HISS gives the neutral aluminum vacancy (next to 10 Al and 2 Ti) in TiAl6 (C2/m, No. 12) (56-atom supercell) an average DOS within approximately ±0.4 eV of the Fermi level of 0.442 states/eV per atom.